The reaction SiH3* + H* → SiH2* + H2(g) (elimination from an adsorbed fragment; the group's H leaves with the other site's H) at the two atoms of one dimer (Ge-SiH3 and Ge-H) on otherwise H-covered Ge(001)-2×1 (2.56 nm² cell) was studied in transition-state theory on r2SCAN+rVV10 (remark: not checked against measurements; a spin crossing wasn't calculated), where its log10 of the rate constant of crossing the barrier in s⁻¹ (300 °C) equals -5.2, its log10 of the rate constant of crossing the barrier in s⁻¹ (400 °C) equals -2.1 and its log10 of the rate constant of crossing the barrier in s⁻¹ (500 °C) equals 0.2. The etch step *NiCl + *Cl → NiCl2(g) (the Ni is an adatom, and takes Cl from the terrace) on NiAl(110), terrace coverage 4.3 Cl/nm² (0.92 nm² cell) was studied in transition-state theory on rev-vdW-DF2//r2SCAN+rVV10 (remark: not checked against measurements; its electronic state is in doubt; the products lie above the transition state), where its log10 of the rate constant of crossing the barrier in s⁻¹ (from the start of the path, 25 °C) equals 7.4, its log10 of the rate constant of crossing the barrier in s⁻¹ (from the start of the path, 250 °C) equals 9.4 and its log10 of the rate constant of crossing the barrier in s⁻¹ (from the start of the path, 600 °C) equals 10.5. The reaction Si-H* + GaMe3 → Si-GaMe2* + CH4 (ligand exchange on a hydrogen-ended surface) on Si(111), with one H on each top Si atom (1.15 nm² cell) was studied in transition-state theory on HSE06-D3(BJ)//r2SCAN+rVV10 with a CCSD(T) cluster correction (remark: not checked against measurements), where its log10 of the rate constant of crossing the barrier in s⁻¹ (from the adsorbed state, 300 °C) equals -0.6 and its log10 of the rate constant of crossing the barrier in s⁻¹ (from the adsorbed state, 400 °C) equals 1.2. Within transition-state theory on rev-vdW-DF2//r2SCAN+rVV10, the etch step *AlH + *H → AlH2(g) (the Al is an adatom, and takes H from the terrace) on Al(111) at a terrace loading of 8.2 H/nm² (1.10 nm² cell) (remark: not checked against measurements; the products lie above the transition state) is found to have a log10 of the rate constant of crossing the barrier in s⁻¹ (25 °C) of 10.5 and a log10 of the rate constant of crossing the barrier in s⁻¹ (250 °C) of 11.8. Within transition-state theory on ωB97M-V//r2SCAN+rVV10, the reaction SiCl3* + H* → SiCl2* + HCl(g) (elimination from an adsorbed fragment; the group's Cl leaves with the other site's H, and its Si atom bonds to that site) at the two atoms of one dimer (Ge-SiCl3 and Ge-H) on otherwise H-covered Si(001) with a (2×1) reconstruction (2.36 nm² cell) (remark: not checked against measurements) is found to have a log10 of the rate constant of crossing the barrier in s⁻¹ (400 °C) of -9.3, a log10 of the rate constant of crossing the barrier in s⁻¹ (600 °C) of -3.9, a log10 of the rate constant of crossing the barrier in s⁻¹ (800 °C) of -0.5 and a log10 of the rate constant of crossing the barrier in s⁻¹ (1000 °C) of 1.8. The reaction N-SiH3* + NH3 + NH3 → N-SiH2(NH2)* + H2 + NH3 (co-reactant's ligand exchange; following N-H* + SiH3(NiPr2) → N-SiH3* + HNiPr2; the grafted Si is bonded to one NH of the surface) on beta-Si$_{3}$N$_{4}$ (0001) surface, 6.0 NH$_{2}$/nm² + 6.0 NH/nm² (1.50 nm² cell) was studied in transition-state theory on ωB97M-V//r2SCAN+rVV10 (remark: r2SCAN+rVV10 missed its lab check on barriers), where its log10 of the rate constant of crossing the barrier in s⁻¹ (from the adsorbed state, 100 °C) equals -7.9, its log10 of the rate constant of crossing the barrier in s⁻¹ (from the adsorbed state, 200 °C) equals -4.4, its log10 of the rate constant of crossing the barrier in s⁻¹ (from the adsorbed state, 300 °C) equals -2.1 and its log10 of the rate constant of crossing the barrier in s⁻¹ (from the adsorbed state, 400 °C) equals -0.5. The reaction O-MoCl4* + iPrOH → O-MoCl3(OiPr)* + HCl (co-reactant's ligand exchange; following O-H* + MoCl5 → O-MoCl4* + HCl; the grafted Mo is bonded to one O of the surface) on low-cristobalite SiO$_{2}$(101) with 4.9 single silanol groups per square nanometre (1.63 nm² cell) was studied in transition-state theory on HSE06-D3(BJ)//r2SCAN+rVV10 with a ωB97M-V cluster correction (remark: r2SCAN+rVV10 missed its lab check on barriers; the products lie above the transition state), where its log10 of the rate constant of crossing the barrier in s⁻¹ (from the adsorbed state, 100 °C) equals 1.2, its log10 of the rate constant of crossing the barrier in s⁻¹ (from the adsorbed state, 200 °C) equals 3.5, its log10 of the rate constant of crossing the barrier in s⁻¹ (from the adsorbed state, 300 °C) equals 5.1 and its log10 of the rate constant of crossing the barrier in s⁻¹ (from the adsorbed state, 400 °C) equals 6.1. The etch step *W + *F → WF(g) (the W is an adatom, and takes F from the terrace) on W(110) at a terrace loading of 0.9 F/nm² (1.13 nm² cell) was studied in transition-state theory on r2SCAN+rVV10 (remark: not checked against measurements; a higher saddle may lie on the way; the products lie above the transition state; the saddle may be that of another motion), where its log10 of the rate constant of crossing the barrier in s⁻¹ (25 °C) equals 6.1, its log10 of the rate constant of crossing the barrier in s⁻¹ (250 °C) equals 9.0 and its log10 of the rate constant of crossing the barrier in s⁻¹ (600 °C) equals 10.6. The reaction PH2* → PH* + H* (decomposition of an adsorbed fragment; the group's H moves to a surface C atom that is bonded to its site) at two bonded surface atoms (Si-PH2 and bare C) on otherwise H-covered 4H-SiC(11-20) (1.07 nm² cell) was studied in transition-state theory on HSE06-D3(BJ)//r2SCAN+rVV10 (remark: r2SCAN+rVV10 missed its lab check on barriers), where its log10 of the rate constant of crossing the barrier in s⁻¹ (1100 °C) equals 9.5, its log10 of the rate constant of crossing the barrier in s⁻¹ (1350 °C) equals 10.0 and its log10 of the rate constant of crossing the barrier in s⁻¹ (1600 °C) equals 10.5. The etch step *NbF3 + *F → NbF4(g) (the Nb is an adatom, and takes F from the terrace) on Nb(110) at a terrace loading of 0.8 F/nm² (1.23 nm² cell) was studied in transition-state theory on RPBE//r2SCAN+rVV10 (remark: not checked against measurements; a higher saddle may lie on the way; the products lie above the transition state), where its log10 of the rate constant of crossing the barrier in s⁻¹ (25 °C) equals 6.3, its log10 of the rate constant of crossing the barrier in s⁻¹ (250 °C) equals 9.5 and its log10 of the rate constant of crossing the barrier in s⁻¹ (600 °C) equals 11.2. The reaction SiH2Cl2(g) → SiHCl2* + H* (dissociative adsorption) at the two atoms of one dimer (bare Si and bare Si) on clean silicon (001) 2×1 surface with one gallium atom just beneath the site (2.36 nm² cell) was studied in transition-state theory on r2SCAN+rVV10 (remark: this method missed its lab check on barriers), where its log10 of the rate constant of crossing the barrier in s⁻¹ (from the adsorbed state, 800 °C) equals 11.4 and its log10 of the rate constant of crossing the barrier in s⁻¹ (from the adsorbed state, 1000 °C) equals 11.5. The reaction SiH2Cl2(g) → SiH2Cl* + Cl* (dissociative adsorption) at the two atoms of one dimer (bare Si and bare Si) on Si(001)-2×1 with H background coverage around the reaction site and one Sb surface atom at the nearest like site not bonded to that site (no H on Sb, 2.36 nm² cell) was studied in transition-state theory on r2SCAN+rVV10 (remark: this method missed its lab check on barriers), where its log10 of the rate constant of crossing the barrier in s⁻¹ (from the adsorbed state, 800 °C) equals 11.6 and its log10 of the rate constant of crossing the barrier in s⁻¹ (from the adsorbed state, 1000 °C) equals 11.7. The reaction O-H* + (O)2HfCl2* → (O)3HfCl* + HCl (later ligand exchange; following O-H* + HfCl4 → O-HfCl3* + HCl and then O-H* + O-HfCl3* → (O)2HfCl2* + HCl; the grafted Hf is bonded to three O of the surface; one surface proton has also moved) on hydroxylated monoclinic HfO$_{2}$(001) surface with a bridging OH density of 7.6 nm⁻² (1.06 nm² cell) was studied in transition-state theory on r2SCAN+rVV10 (remark: this method missed its lab check on barriers; may be largely strain; the products lie above the transition state; the saddle may be that of another motion), where its log10 of the rate constant of crossing the barrier in s⁻¹ (100 °C) equals -5.9, its log10 of the rate constant of crossing the barrier in s⁻¹ (200 °C) equals -1.6, its log10 of the rate constant of crossing the barrier in s⁻¹ (300 °C) equals 1.1 and its log10 of the rate constant of crossing the barrier in s⁻¹ (400 °C) equals 3.1.